O8Pa3Tl (P63/mmc) was studied in r2SCAN+rVV10, where its volume equals 14.9 Å³/atom.
Within DFT-r2SCAN, Au4BaLa4 (Immm) is found to have a volume of 31.6 Å³/atom.
B3S3Cl3 (P63/m) was studied in optB86b-vdW, where its volume equals 24.4 Å³/atom.
BaHgPd2Pt6Si8 (P1) was studied in DFT-PBEsol, where its volume equals 17.8 Å³/atom.
Within DFT-r2SCAN, CuSe2Y (P3m1) is found to have a volume of 23.1 Å³/atom.
Within r2SCAN+rVV10, In16MnPbSb32Sn8Zn6 (P-42m) is found to have a volume of 33.5 Å³/atom.
Ba2FeIO3 (P4/nmm) was studied in r2SCAN+rVV10, where its volume equals 20.4 Å³/atom.
Within DFT-r2SCAN, CuInS4Ti (Imma) is found to have a volume of 19.4 Å³/atom.